DFT results

Fe₆AlGaSi₄ (iron aluminum gallium silicide) (space group No. 139) (uniaxially strained by +1.5% along [001]) was studied in r2SCAN meta-GGA, where its mean strain normal to the load axis equals -0.377 %.